Computed values

At the BLYP level, the (110) surface of FeRhPd (space group P4/nmm) (3.8 Å film) (remark: doubtful: it includes the strain energy of another functional's geometry) shows a specific surface energy of 1.43 J/m2.
At the WC level, a (110)-oriented BeTe2Zn surface (space group I-42d) (10.3 Å thick layer) (remark: doubtful: it includes the strain energy of another functional's geometry) shows a specific surface energy of 0.49 J/m2.
At the r²SCAN level, the (11-20) surface of RuIrNi2Al4 (space group R-3m) (10.4 Å film) shows a specific surface energy of 1.81 J/m2.
According to r²SCAN, a (100)-oriented CuOPTh surface (space group P4/nmm) (5.8 Å thick layer) has a specific surface energy of 1.65 J/m2.
According to r²SCAN, a (10-10)-oriented GeTaW surface (space group P-62m) (6.1 Å thick layer) has a specific surface energy of 2.50 J/m2.
According to HSE12, a (110)-oriented PdTaZn2 surface (space group P4/mmm) (10.1 Å thick layer) (remark: doubtful: it includes the strain energy of another functional's geometry) has a specific surface energy of 1.87 J/m2.
At the PET-OMat-S (machine-learned potential) level, a (100)-oriented ordered CdSe0.2Te0.8 surface (space group Imm2) (9.1 Å thick layer) shows a specific surface energy of 0.19 J/m2.
According to r2SCAN+D3(BJ), a (101)-oriented rutile-type CaCl2 surface (10.4 Å thick layer) (remark: doubtful: the cells may differ in a second way, such as a distortion that only some of them made, so their differences needn't come from the stated change) has a specific surface energy of 0.43 J/m2.
According to r2SCAN+D3(BJ)-ATM+SOC, a (10-10)-oriented BiKSr surface (space group P6_3/mmc) (5.1 Å thick layer) (remark: doubtful: it includes the strain energy of another functional's geometry) has a specific surface energy of 0.84 J/m2.
At the mBEEF level, a (001)-oriented Pd5Se2 surface (space group C2/c) (8.2 Å thick layer) (remark: doubtful: it includes the strain energy of another functional's geometry) shows a specific surface energy of 0.67 J/m2.
According to r2SCAN+rVV10, the (010) surface of K2Ni3Se4 (space group Fddd) (7.8 Å film) (remark: doubtful: it includes the strain energy of another functional's geometry) has a specific surface energy of 0.92 J/m2.
According to MACE-MPA-0 (machine-learned potential), a (110)-oriented CaNbO4 surface (space group P-1) (7.5 Å thick layer) has a specific surface energy of 0.54 J/m2.
At the r2SCAN+D3(BJ)-ATM+SOC level, a (100)-oriented ordered Mg0.2Cd0.4Hg0.4S surface (space group Imm2) (8.2 Å thick layer) (remark: doubtful: it includes the strain energy of another functional's geometry) shows a specific surface energy of 0.49 J/m2.
According to GGA-PBEsol, a (110)-oriented Rh5Sc4Zr surface (space group P4/mmm) (4.5 Å thick layer) has a specific surface energy of 1.68 J/m2.
At the HSE level, a (010)-oriented ordered Mg0.25Zn0.75S0.25Se0.75 surface (space group Cm) (4.0 Å thick layer) shows a specific surface energy of 0.31 J/m2.
According to mBEEF, a (001)-oriented Al4FeY surface (space group Pmma) (20.0 Å thick layer) (remark: doubtful: it includes the strain energy of another functional's geometry) has a specific surface energy of 1.44 J/m2.
At the r²SCAN level, the (100) surface of KAgInCl6 (space group C2) (13.8 Å film) shows a specific surface energy of 0.15 J/m2.
According to r2SCAN+rVV10, the (100) surface of LaFeSi3 (space group I4mm) (6.2 Å film) (remark: doubtful: the cells may be in different spin or electronic states, so their differences needn't come from the stated change) has a specific surface energy of 1.57 J/m2.
According to SOGGA, a (100)-oriented CsO3 surface (space group P2_1/c) (11.6 Å thick layer) (remark: doubtful: it includes the strain energy of another functional's geometry) has a specific surface energy of 0.07 J/m2.
At the HSE level, the (100) surface of Tc2P3 (space group C2/m) (10.2 Å film) (remark: doubtful: it includes the strain energy of another functional's geometry) shows a specific surface energy of 1.48 J/m2.
According to MEAM (force field), a (001)-oriented Cu4Ni5 surface (space group I4/mmm) (5.2 Å thick layer) has a specific surface energy of 1.62 J/m2.
According to BEEF-vdW, a (100)-oriented Bi2F2OSr2Ti2 surface (space group I4/mmm) (6.1 Å thick layer) (remark: doubtful: it includes the strain energy of another functional's geometry) has a specific surface energy of 0.83 J/m2.
According to optB88-vdW, the (110) surface of WRu2Ga (space group P4/mmm) (6.3 Å film) (remark: doubtful: it includes the strain energy of another functional's geometry) has a specific surface energy of 2.24 J/m2.
At the HISS level, a (010)-oriented HfNiSi3 surface (space group Cmmm) (10.1 Å thick layer) (remark: doubtful: it includes the strain energy of another functional's geometry) shows a specific surface energy of 2.25 J/m2.
According to r2SCAN+SOC, a (100)-oriented BaCaLa surface (space group P4/nmm) (7.8 Å thick layer) has a specific surface energy of 0.55 J/m2.
According to SevenNet-0 (machine-learned potential), a (100)-oriented Au2Lu2Sn surface (space group P4_2/mnm) (11.6 Å thick layer) has a specific surface energy of 0.89 J/m2.
At the r2SCAN+SOC level, the (100) surface of TiVAl2 (space group I4/mmm) (5.8 Å film) (remark: doubtful: the cells may be in different spin or electronic states, so their differences needn't come from the stated change) shows a specific surface energy of 1.76 J/m2.
According to r²SCAN, a (001)-oriented AuFePd3 surface (space group C2/c) (6.7 Å thick layer) has a specific surface energy of 1.42 J/m2.
At the MACE-MPA-0 (machine-learned potential) level, the (100) surface of UGeTe (space group I4/mmm) (6.1 Å film) shows a specific surface energy of 0.99 J/m2.
At the r²SCAN level, the (010) surface of HfNbNiSi2 (space group C2/m) (3.8 Å film) shows a specific surface energy of 2.45 J/m2.
At the r2SCAN+SOC level, a (101)-oriented BaCaPt surface (space group P4/nmm) (12.2 Å thick layer) shows a specific surface energy of 0.66 J/m2.
At the r2SCAN+rVV10 level, a (010)-oriented Ge3SSeTe surface (space group Cm) (7.9 Å thick layer) (remark: doubtful: it includes the strain energy of another functional's geometry) shows a specific surface energy of 0.33 J/m2.